Within RPBE//rev-vdW-DF2, the reaction Mo(N(CH3)2)4* → Mo(N(CH3)2)3* + N(CH3)2* on Si-terminated tetragonal MoSi2(112) precovered with 4.8 I per nm² (1.65 nm² cell) (remark: the surface itself rearranges; the layer rearranges into a higher form than its reference, and a lower one may exist; any barrier to entering the layer is left out; only an estimate, as no saddle converged) is found to have an ETS relative to the gas-phase reactant of 2.72 eV.